Calculated properties

Task: estimate the DFT (r2SCAN) result for K2CAsPO7 [P21/m].
Answer: principal EFG component Vzz at the K site 1.69 ×10²¹ V/m², η of the EFG at K 0.66, magnitude of e²qQ/h at the K site 2.47 MHz, highest-frequency K NQR line 1.32 MHz, principal EFG component Vzz at the C site -2.78 ×10²¹ V/m² and η of the EFG at C 0.79

Q: What does DFT (r2SCAN) give for Mg5In4Sn2 [Pbam, no. 55]?
A: The principal EFG component Vzz at the Sn site is -10.9 ×10²¹ V/m² and the η of the EFG at Sn is 0.23.

Task: estimate the DFT (r2SCAN) result for LaCeBeN3 [P21/m, no. 11].
Answer: principal EFG component Vzz at the Be site -0.57 ×10²¹ V/m², η of the EFG at Be 0.12, magnitude of e²qQ/h at the Be site 0.724 MHz and highest-frequency Be NQR line 0.363 MHz

Task: estimate the DFT (r2SCAN) result for Mg3Pd12Cu [P4/mmm, no. 123].
Answer: principal EFG component Vzz at the Cu site -0.27 ×10²¹ V/m², η of the EFG at Cu 0.00, magnitude of e²qQ/h at the Cu site 1.44 MHz and highest-frequency Cu NQR line 0.721 MHz

Q: What does DFT (r2SCAN) give for Sc8CO3N3 [R-3m, no. 166]?
A: The principal EFG component Vzz at the C site is -0.09 ×10²¹ V/m², the η of the EFG at C is 0.00, the principal EFG component Vzz at the O site is -0.94 ×10²¹ V/m², the η of the EFG at O is 0.96, the magnitude of e²qQ/h at the O site is 0.584 MHz and the highest-frequency O NQR line is 0.155 MHz.

Q: What does DFT (r2SCAN) give for BaPd2S4 [P21/m, no. 11]?
A: The principal EFG component Vzz at the Ba site is -3.75 ×10²¹ V/m², the η of the EFG at Ba is 0.02, the magnitude of e²qQ/h at the Ba site is 21.4 MHz and the highest-frequency Ba NQR line is 10.7 MHz.

Q: What does r2SCAN+rVV10 give for Rb3Ca2Br7 [I4/mmm, no. 139]?
A: The principal EFG component Vzz at the Ca site is -0.47 ×10²¹ V/m², the η of the EFG at Ca is 0.00, the magnitude of e²qQ/h at the Ca site is 0.466 MHz and the highest-frequency Ca NQR line is 0.100 MHz.

Task: estimate the r2SCAN+U result for Fe2AlO2(BO3) [Pbam, no. 55].
Answer: principal EFG component Vzz at the Al site -1.38 ×10²¹ V/m², η of the EFG at Al 0.84, magnitude of e²qQ/h at the Al site 4.89 MHz, highest-frequency Al NQR line 1.33 MHz, principal EFG component Vzz at the B site 2.60 ×10²¹ V/m² and η of the EFG at B 0.01

Task: estimate the DFT (r2SCAN) result for HgWO3F2 [P21/m, no. 11].
Answer: principal EFG component Vzz at the W site 9.51 ×10²¹ V/m², η of the EFG at W 0.27, principal EFG component Vzz at the F site 8.52 ×10²¹ V/m² and η of the EFG at F 0.45

Q: What does DFT (r2SCAN) give for Cs3Cr2O8H [C2/m, no. 12]?
A: The principal EFG component Vzz at the Cr site is 2.26 ×10²¹ V/m², the η of the EFG at Cr is 0.02, the magnitude of e²qQ/h at the Cr site is 8.19 MHz, the highest-frequency Cr NQR line is 4.09 MHz, the principal EFG component Vzz at the H site is 0.50 ×10²¹ V/m² and the η of the EFG at H is 0.26.

Task: estimate the DFT (r2SCAN) result for Mg2Ir5BeB2 [P4/mbm].
Answer: principal EFG component Vzz at the Mg site -0.67 ×10²¹ V/m², η of the EFG at Mg 0.39, magnitude of e²qQ/h at the Mg site 3.24 MHz, highest-frequency Mg NQR line 0.947 MHz, principal EFG component Vzz at the Be site 0.12 ×10²¹ V/m² and η of the EFG at Be 0.00

Q: What does DFT (r2SCAN) give for Fr2Al2Sb2O7 [P-3m1, no. 164]?
A: The principal EFG component Vzz at the Sb site is -32.2 ×10²¹ V/m², the η of the EFG at Sb is 0.00, the magnitude of e²qQ/h at the Sb site is 423 MHz and the highest-frequency Sb NQR line is 127 MHz.

Task: estimate the DFT (r2SCAN) result for Zr2TiNi3PdAs4 [Pm, no. 6].
Answer: principal EFG component Vzz at the Ti site -2.20 ×10²¹ V/m², η of the EFG at Ti 0.10, magnitude of e²qQ/h at the Ti site 13.1 MHz and highest-frequency Ti NQR line 2.81 MHz

Task: estimate the DFT (r2SCAN) result for TiAu3Zn5 [P63/mcm].
Answer: principal EFG component Vzz at the Ti site -2.12 ×10²¹ V/m², η of the EFG at Ti 0.00, magnitude of e²qQ/h at the Ti site 12.6 MHz and highest-frequency Ti NQR line 2.71 MHz

Q: What does DFT (r2SCAN) give for Sr6Au2N3Cl [P-3m1, no. 164]?
A: The principal EFG component Vzz at the Cl site is 1.73 ×10²¹ V/m², the η of the EFG at Cl is 0.00, the magnitude of e²qQ/h at the Cl site is 3.42 MHz and the highest-frequency Cl NQR line is 1.71 MHz.

Task: estimate the r2SCAN+U result for Sr2Co2O5 [Cm].
Answer: principal EFG component Vzz at the Sr site -2.59 ×10²¹ V/m², η of the EFG at Sr 0.94, magnitude of e²qQ/h at the Sr site 19.1 MHz and highest-frequency Sr NQR line 2.94 MHz